According to SCAN, a neutral vacant Ga site (Va_Ga) (site 1 of 2) in monoclinic In5Ga2PSb6 (Cm, no. 8) (42 atoms/cell) has a largest local magnetic moment (spin contribution) of 0.113 Bohr magnetons.
According to r²SCAN, the (110) surface of HfZr4Zn5 (P4/mmm) (7.0 Å film) has a density of electronic states g(E) within roughly 0.2 eV on either side of the Fermi level of 0.898 states/eV per atom.
According to r²SCAN, a neutral vacant Co site (Va_Co) (next to 10 Co and 2 Ta) in tetragonal TaCo8 (I4/mmm, no. 139) (27 atoms/cell) has a density of electronic states g(E) within roughly 0.4 eV on either side of the Fermi level of 0.816 states/eV per atom, a spin polarization near EF of -57.65 %, a cell spin magnetic moment of 34.27 Bohr magnetons and a largest local magnetic moment (spin contribution) of 1.761 Bohr magnetons.
At the LDA level, hexagonal BaSr2Ag6 (P6/mmm, no. 191) (remark: doubtful: it includes the strain energy of another functional's geometry) shows an enthalpy of formation of -0.2 eV atom⁻¹.
According to r²SCAN, a neutral H interstitial in La2FeAlO6 (R-3) (40-atom cell, from the pure elements) (remark: not the ground state) has an E_f of 1.4 eV.
According to HISS, CdZnSeTe (Cc) has a calculated lowest direct band-gap energy E_dir of 2.051 eV.
According to rVV10, Pb substituting for Ta (Pb_Ta) in 2Ha-tantalum(IV) selenide (x_Pb = 25%) has a density of electronic states g(E) within roughly 0.4 eV on either side of the Fermi level of 0.737 states/eV per atom.
According to rev-vdW-DF2, a sheet of CaHI (P4/nmm) (1 layer) has a VBM depth below vacuum of 6.6 eV.
According to r2SCAN+SOC, the (100) face of monoclinic Sr2PtZn (P2_1/m, no. 11) (film thickness 11.5 Å) (remark: doubtful) has a density of electronic states g(E) within roughly 0.2 eV on either side of the Fermi level of 0.454 states/eV per atom.
According to r2SCAN+SOC, TaNbVW (F-43m) has a density of electronic states g(E) within roughly 0.2 eV on either side of the Fermi level of 1.249 states/eV per atom and an average band velocity magnitude at EF of 4.966 10⁵ m/s.
At the BEEF-vdW level, the (110) face of orthorhombic CdHgSeTe (Pmc2_1, no. 26) (film thickness 7.7 Å) (remark: doubtful: it includes the strain energy of another functional's geometry) shows a surface energy of 0.2 J m⁻².
According to AM05, As substituting for Cu (As_Cu) in cubic cuprous nitride (Pm-3m, no. 221) (x_As = 4.17%) has a calculated energy gap between occupied and unoccupied states of 0.000 eV.
According to r2SCAN+D3(BJ)-ATM, rhombohedral Ti4MoC4N (R-3m, no. 166) has a density of electronic states g(E) within roughly 0.4 eV on either side of the Fermi level of 0.319 states/eV per atom.
At the PBEsol level, a neutral vacant In site (Va_In) (site 3 of 3) in monoclinic In3Ga2AlP6 (Pm, no. 6) (24 atoms/cell) (remark: doubtful: the moment doesn't fit the electron count, so bands are partly filled on this k-mesh) shows a cell spin magnetic moment of 0.843 Bohr magnetons and a largest local magnetic moment (spin contribution) of 0.162 Bohr magnetons.
According to r2SCAN+SOC, the (001) face of orthorhombic Pt6Cu5Sb (Immm, no. 71) (film thickness 17.8 Å) (remark: doubtful: it includes the strain energy of another functional's geometry) has a surface energy of 2.1 J m⁻².
At the HSE06 level, orthorhombic Sr3Hf2O7 (Ccce, no. 68) shows a calculated widest gap in the density of states around EF of 5.710 eV and a calculated energy gap between occupied and unoccupied states of 5.710 eV.